Calculated properties

| compound | symmetry | functional | result |
|---|---|---|---|
| ScZr2Ir3 | P4/mmm | r2SCAN | reflectance (λ = 450 nm) 40 %; reflectance (λ = 550 nm) 40 %; reflectance (λ = 633 nm) 58 %; reflectance (λ = 650 nm) 61 % |
| NbSn5 | Pmma | r2SCAN | L* value 85; CIELAB a* (+ red, − green) -1; CIELAB yellow-blue coordinate b* 0.00; metric chroma C*ab 1 |
| CaCo2P2 | P-3m1 | r2SCAN | size of the Co NMR quadrupolar coupling CQ 22.4 MHz; max. NQR freq. (Co) 4.81 MHz; zz component of the P electric-field-gradient tensor in its principal axis system -0.21 ×10²¹ V/m²; P-site field-gradient asymmetry parameter 0.00 |
| Sc8PtCu2 | C2/m | r2SCAN | single-crystal elastic constant C11 125 GPa; single-crystal elastic constant C12 49.4 GPa; single-crystal elastic constant C13 59.4 GPa; single-crystal elastic constant C22 134 GPa; single-crystal elastic constant C23 53.5 GPa; single-crystal elastic constant C33 132 GPa |